DFT results

NiAl (nickel monoaluminide) (Pm-3m, No. 221), randomly distributed N interstitials, concentration of 11.8 per 100 host sites
functional: PBEsol
root-mean-square displacement of the atoms from their lattice sites: 0.28 Å
largest principal strain against the perfect crystal at equal volume (in any cell, uncertain by up to 2 points): 2.2 %
mean number of Al neighbors of an interstitial: 3.7
mean number of Ni neighbors of an interstitial: 2.1

bare, unpassivated (0001) surface of the α polymorph of Al2O3, surface Al atom (bonded to 3 O, and to O of the adsorbate; 0.3 Å above the adsorbate-free surface's top heavy atom) beside intact adsorbed acetone, 0.73 nm⁻² coverage
functional: r2SCAN ΔSCF on r2SCAN+rVV10 geometries
remark: its calibration, in a metal, may not carry over
core-level Al 2p3/2 binding energy (from the vacuum level of the adsorbate-free surface, calibrated to one measured line): 78.47 eV